Calculated properties

N2 W1 (space group No. 181) by r2SCAN → Raman shift of the strongest line 249 cm^-1, area percentage of the strongest Raman peak 64, differential Raman cross section per unit volume of the strongest line 5900 ×10⁻⁹ per cm per sr, Raman efficiency (total) 9200 ×10⁻⁹ per cm per sr, ⟨ε∞⟩ 9.00
GaAsO4 (space group C2221) by HSE06 → electronic dielectric constant 2.63, optical index n 1.62, birefringence Δn 0.003, reflectivity below the band gap 0.056, electronic polarizability volume 7.48 Å³ per formula unit